{"formula": "MoSi2-type Ti2Zn", "sg": "I4/mmm", "xc": "RPBE//rev-vdW-DF2", "remark": "not checked against measurements", "formation enthalpy [eV/atom]": -0.2}
{"formula": "gas-phase dissociative electron attachment e⁻ + Ta(NtBu)(NH2) → Ta(NtBu) + NH2⁻", "xc": "ωB97M-V//ωB97X-D3(BJ)", "remark": "not checked against measurements", "thermochemical threshold at 0 K [eV]": 3.40}
{"formula": "gas-phase electron-impact dissociative ionization GaHI + e⁻ → I⁺ + GaH + 2e⁻", "xc": "B2GP-PLYP-D3(BJ)//ωB97X-D3(BJ)", "remark": "not checked against measurements", "thermochemical threshold at 0 K [eV]": 12.05}
{"formula": "an isolated pair of neutral H and Kr atoms", "case": "lowest electronic state found, relative to the separate atoms", "xc": "scalar-relativistic CCSD(T)", "remark": "not checked against measurements", "pair interaction energy at an interatomic distance of 1.2 Å [eV]": 4.938, "pair interaction energy at an interatomic distance of 1.3 Å [eV]": 3.665, "pair interaction energy at an interatomic distance of 1.4 Å [eV]": 2.742, "pair interaction energy at an interatomic distance of 1.5 Å [eV]": 2.063, "pair interaction energy at an interatomic distance of 1.6 Å [eV]": 1.558, "pair interaction energy at an interatomic distance of 1.8 Å [eV]": 0.893}
{"formula": "adsorbed Nb(CH3)3Cl2 + adsorbed H → adsorbed Nb(CH3)2Cl2 + adsorbed CH4 on Si-terminated NbSi2(10-12)", "xc": "harmonic transition-state theory on optB88-vdW//rev-vdW-DF2", "remark": "the same calculation in rev-vdW-DF2 missed its lab check on barriers; the surface itself rearranges", "log10(k_rev/s⁻¹) at 300 °C, per site at unit coverages": -7.5}
{"formula": "freestanding AlN thin film with (10-10) orientation and 6 cation layers derived from the wurtzite structure (P63mc)", "case": "cell: 2×1, cell area: 31 Å², H2O uptake: 2 per face per cell", "xc": "r2SCAN+rVV10", "remark": "not checked against measurements", "bulk-referenced out-of-plane strain between cation planes 1 and 2 (labeled from the surface, two-face average) [%]": 0.5, "bulk-referenced out-of-plane strain between cation planes 2 and 3 (labeled from the surface, two-face average) [%]": 0.1, "bulk-referenced out-of-plane strain between cation planes 3 and 4 (labeled from the surface, two-face average) [%]": 0.0}
{"formula": "reaction RhCl2Br(g) + e⁻ → RhClBr(g) + Cl⁻(g)", "xc": "B2GP-PLYP-D3(BJ)//ωB97X-D3(BJ)", "remark": "not checked against measurements; a ground state's spin is unsure", "thermochemical threshold at 0 K [eV]": -1.13}
{"formula": "Mo2N", "sg": "I41/amd", "case": "W migration by the vacancy mechanism, on Mo's site, paired with a vacancy of Mo, rich limits set by the pure elements or spontaneous vacancies, ignoring other compounds", "xc": "PBEsol on r2SCAN geometries", "remark": "the same calculation in r2SCAN missed its lab check; the host's order may not be its lowest; the perfect host can distort, which makes this less sure; may not be converged with the cell's size; a lower path may be missing; diffusion in real samples may be far faster", "activation energy of diffusion with equilibrium vacancies, Mo-rich [eV]": 3.30, "activation energy of diffusion with equilibrium vacancies, N-rich [eV]": 3.00}
{"formula": "interstitial oxygen in amorphous InGaZnO4 quenched at 3 K/ps", "case": "peroxide site, bond lengths at q = 0: O(1)–Ga 1.92 Å, O(1)–In 2.22 Å, O(2)–Ga 1.94 Å, O(2)–In 2.14 Å", "xc": "HSE06 (relaxed in HSE06)", "remark": "a learned potential made the glass; not checked against measurements, and a related check on crystals missed; the RPA puts such levels lower in energy; one site in one model", "(0/−2) defect level below the bottom of the conduction band [eV]": 0.65}
{"formula": "Ar–Se pair (neutral atoms, isolated)", "case": "state: lowest found, ratio: interaction energy / unscreened nuclear repulsion energy", "xc": "scalar-relativistic r2SCAN", "remark": "not checked against measurements", "φ(r = 3 Å)": 3.22e-05, "φ(r = 3.25 Å)": 7.96e-06}
{"formula": "formation of RhH(OH)Cl(PF3) from RhCl(PF3) and H2O by gas-phase oxidative addition", "xc": "r2SCAN-D4//ωB97X-D3(BJ)", "remark": "the same calculation in ωB97M-V missed its lab check on activation energies", "enthalpy of activation at 298 K (triplet pathway, from separated reactants) [kJ/mol]": 87.2}
{"formula": "reaction CH3CH2CH2C(a) → CH3CH2CHC(a) + H(a) on Al-terminated γ-TiAl(110)", "xc": "r2SCAN+rVV10//rev-vdW-DF2", "remark": "not checked against measurements; the slab's lower magnetic state isn't used", "reaction energy for separately adsorbed reactants and products [eV]": -0.02}
{"formula": "aluminum on the indium site near the interface of a-HfO2 on a-In2O3", "case": "0.3 angstroms inside the In2O3 (amorphous) from interface 1", "xc": "TASK", "remark": "one site in one model; shallow levels aren't counted", "only stable charge state within the gap of amorphous In2O3 [e]": 0.00}
{"formula": "gas-phase dissociation PHMe → PMe + H", "xc": "r2SCAN-D4//ωB97X-D3(BJ)", "remark": "not checked against measurements", "BDE(0 K) [eV]": 3.15}
{"formula": "α-quartz SiO2", "sg": "P3221", "case": "C on O's site next to C on O's site, charge +1, spin 1/2, about C1 symmetry, nucleus: Si with 2 O at 1.57 Å and 2 C at 1.82 to 1.87 Å, 1.87 Å from the atom with the most spin", "xc": "PBEsol on HSE06 geometries", "remark": "this charge is never the stable one; the isotropic part lacks core polarization", "isotropic hyperfine constant a(²⁹Si) [MHz]": -7.92, "A_dip(²⁹Si) (A∥ = A_iso + 2A_dip) [MHz]": -34.8}
{"formula": "aluminum-doped silicon (Fd-3m) with a substitutional dopant concentration of 3.9×10²⁰ cm⁻³ (0.781 at.%)", "case": "periodic neutral impurities, r2SCAN lattice of the undoped host, spin-orbit coupling neglected", "xc": "HSE06 on r2SCAN geometries", "remark": "not checked against measurements", "band velocity at EF normalised to the undoped value after correction for band folding by the dopant array": 0.96, "spectral weight retained by the unfolded band at EF [%]": 87, "proportion of the band's wavefunction weight on Al sites at E = EF [%]": 3.0, "projected weight of the undoped band on the atom to be replaced, at the Fermi surface [%]": 0.8}
{"formula": "clean Mo(110) vs. amorphous Ta2O5 with 4.7 OH/nm²", "case": "initial uptake of MoCl5 after the inhibitor 3-hexyne (100 Pa; a full layer wherever it stays), precursor pressure of 10 Pa", "xc": "transition-state theory on r2SCAN+rVV10 (no better than guessing on published processes)", "remark": "this method missed its lab check on sticking probabilities; first steps on ideal surfaces, not a film's selectivity; one patch of a glass that a learned potential made; the limits are for a further step that takes 1 s or no time; the slab has a lower form; this approach missed its lab check on selectivity; uptake on Mo(110) is rough; uptake on Ta2O5 may be too high", "lower limit of log10 of the uptake-rate ratio Mo(110)/Ta2O5 at 400 °C": -2.4, "lower limit of log10 of the uptake-rate ratio Mo(110)/Ta2O5 at 550 °C": -5.2, "log10(uptake rate on Mo(110) / uptake rate on Ta2O5) at 400 °C, upper limit": 0.0, "log10(uptake rate on Mo(110) / uptake rate on Ta2O5) at 550 °C, upper limit": 0.0}
{"formula": "amorphous oxide with a metal composition of In:Ga:Zn = 1:3:6", "case": "O atom (bonded to 1 Ga and 2 Zn; to 1 In, 1 Ga and 2 Zn without the defect; 2.58 Å from the defect) at interstitial H (charge -1; as H on metal; nearest metals Ga at 1.6 Å, Zn at 1.9 Å, Ga at 2.5 Å, Zn at 3.2 Å and Zn at 3.5 Å)", "xc": "r2SCAN meta-GGA", "remark": "such values missed their lab check; a learned potential made the glass; usually not the lowest form at this charge", "¹⁷O C_Q [MHz]": 3.55, "quadrupole asymmetry parameter η": 0.34}
{"formula": "electron-impact cracking of ZrCl3(O2CH) gas to ZrCl3⁺ + O2CH + 2e⁻", "xc": "B2GP-PLYP-D3(BJ)//ωB97X-D3(BJ)", "remark": "not checked against measurements", "thermochemical threshold at 0 K [eV]": 13.31}
{"formula": "polar orthorhombic (Pca21) Hf0.5Zr0.5O2 with Y on 6.25% of the cation sites, compensating vacancies on 1.56% of the O sites and uncompensated vacancies on 1.56% of the O sites", "case": "stress-free, one quasi-random Hf15Zr15Y2O62 cell", "xc": "r2SCAN+rVV10", "Born effective charge Z* of Y (average) [e]": 4.05, "Born effective charge Z* of Hf (average) [e]": 5.24, "Born effective charge Z* of Zr (average) [e]": 5.16, "Born effective charge Z* of O (average) [e]": -2.65}
{"formula": "gaseous Ta(NMe2)2", "case": "name: bis(dimethylamido)tantalum", "xc": "B2GP-PLYP-D3(BJ)//ωB97X-D3(BJ)", "remark": "not checked against measurements; a ground state's spin is unsure", "adiabatic ionisation energy [eV]": 5.71}
{"formula": "bare Cu(111)", "case": "surface Cu atom (bonded to 9 Cu, and to N of the adsorbate; 0.1 Å above the adsorbate-free surface's top heavy atom; one of 3 alike) beside adsorbed atomic N, coverage 1.14 per nm²", "xc": "RPBE ΔSCF on r2SCAN+rVV10 geometries", "Fermi-referenced Cu 2p3/2 XPS binding energy calibrated to a single measured peak [eV]": 932.79, "Cu 2p3/2 relative binding energy (substrate line set to zero) [eV]": -0.02}
{"formula": "product complex for the gas-phase ligand-exchange reaction WOCl4 + AlH3 → WH(O)Cl3 + AlH2Cl", "case": "S = 0", "xc": "ωB97X-D3(BJ)", "Mayer bond index of the additional Cl–Al bond joining the two reactants": 0.66, "sum of Hirshfeld charges on the atoms of the first reactant [e]": -0.05}
{"formula": "gas-phase dissociation RhMeCl2 → RhMeCl + Cl", "xc": "ωB97M-V//ωB97X-D3(BJ)", "remark": "not checked against measurements; a ground state's spin is unsure", "BDE(0 K) [eV]": 2.86}
{"formula": "Si-Si scission by H2O(l) (Si model cluster: SiH(SiH3)2-SiH3)", "case": "neat H₂O, direct path not via an adduct, 3 added explicit H₂O", "xc": "PBE0-D3(BJ)/SMD//B3LYP-D4", "remark": "this method missed its lab check", "relative Gibbs energy of the pre-reactive complex (25 °C, separated reactants as zero) [kJ/mol]": 21.2, "ΔG‡ relative to separated reactants at 25 °C (TS1: Si–O forming, Si–Si breaking, H transfer) [kJ/mol]": 137.1, "G(intermediate) − G(separated reactants) at 25 °C (bond broken, new group on the center) [kJ/mol]": 128.1, "Gibbs energy ΔG of the post-reactive complex relative to the reactants at infinite separation (25 °C) [kJ/mol]": -13.1}
{"formula": "Ru(0001) (clean surface)", "case": "reaction Ru(tmm)(CO)3 → C7H5O3Ru* + H* (by C-H scission; Ru(tmm)(CO)3 = tricarbonyl(trimethylenemethane)ruthenium) at a full inhibitor layer of pentanenitrile (bound by BuCN → C5H8N* + ½ H2; 2.5 per nm²), less one molecule per cell,, simulation cell cross-section 1.57 nm²", "xc": "optB88-vdW//r2SCAN+rVV10", "remark": "not checked against measurements", "transition-state level, with the zero of energy at the separated reactants [eV]": -2.29, "reaction barrier from the adsorbed state [eV]": 0.52, "TS energy on the inhibited surface relative to that on the uninhibited surface, each at its best site [eV]": 0.43, "reaction energy before product desorption, relative to the separated reactants [eV]": -2.72}
{"formula": "the gas-phase dissociative ionization e⁻ + BH2Et → BHEt + H⁺ + 2 e⁻", "xc": "r2SCAN-D4//ωB97X-D3(BJ)", "remark": "not checked against measurements", "thermochemical threshold at 0 K [eV]": 17.82}
{"formula": "TiCl3⁻ formation through loss of neutral SiH3 in DEA to gaseous Ti(SiH3)Cl3", "xc": "PBE0-D3(BJ)//ωB97X-D3(BJ)", "remark": "not checked against measurements", "thermochemical threshold at 0 K [eV]": -0.42}
{"formula": "freestanding HfO2 membrane with (001) faces and 6 cation layers, derived from the polar oIII polymorph (Pca2_1)", "case": "polar axis c, with 1 × (3 O replaced by 2 N) on each face per 26 Å² cell, faces named by its polarization as cut", "xc": "PBEsol on r2SCAN+rVV10 geometries", "remark": "not checked against measurements; the film left that phase as it relaxed, and what it became depends on the search", "excess energy normalised to surface area, averaged over both sides, taking the crystal and free NH3 and H2O at 0 K as zero [J m-2]": 4.646, "ΔE vs. bulk m-phase (P21/c) and free NH3 and H2O at 0 K [meV per cation]": 1326.3, "vacuum level of the positively polarized surface relative to the negatively polarized surface [eV]": 1.31}
{"formula": "one Mg atom on free-standing monolayer 1T-PtSe2 with one Se vacancy in the upper face", "xc": "HSE06+rVV10 on r2SCAN+rVV10 geometries", "remark": "not checked against measurements; assumes that the spin changes freely; leaving the opening costs more", "permeation barrier through the sheet from the upper side, relative to the adsorption site where the atom lands [eV]": 1.71, "ΔE‡ for upward passage through the sheet, relative to the landing site on the lower face [eV]": 1.29}
{"formula": "bare Mo(110)", "case": "reaction Mo(NtBu)2(NMe2)2 → Mo(NtBu)2(NMe2)* + NMe2* (Mo(NtBu)2(NMe2)2 = bis(tert-butylimido)bis(dimethylamido)molybdenum) at a full inhibitor layer of pyridine (bound by pyridine → C5H4N* + ½ H2; 4.6 per nm²), less one molecule per cell,, 1.54 nm² cell, gas at 10 Pa", "xc": "transition-state theory on rev-vdW-DF2//r2SCAN+rVV10", "remark": "not checked against measurements; from a constrained structure, not a true saddle; the top may be a constrained point on the way into the layer; with estimated vibrations", "common logarithm of the rate coefficient for the reverse process (per second) at 250 °C": -1.9, "log10 of the reaction probability at 250 °C": -25.9}
{"formula": "the gas-phase dissociative electron attachment e⁻ + ZrF2(NH2) → ZrF(NH2)⁻ + F", "xc": "r2SCAN-D4//ωB97X-D3(BJ)", "remark": "not checked against measurements", "thermochemical threshold at 0 K [eV]": 6.44}